First-principles data

Within rev-vdW-DF2, the band of the O-H stretch of weakly hydrogen-bonded OH bonded to Si (3 modes per cell) at the reacting site before the step Mg-O-H* + HfCl4 → Mg-O-HfCl3* + HCl (earlier: MgCp2 binds at O-H and loses Cp as CpH, then H2O replaces the grafted group's Cp with OH, releasing CpH) on α-cristobalite SiO2(101) with 4.9 single silanols per nm² (1.6 nm² cell) (remark: such values missed their lab check in r2SCAN+rVV10; other bonds also changed, which the equation doesn't show) is found to have a harmonic wavenumber (intensity-weighted mean) of 3506 cm-1.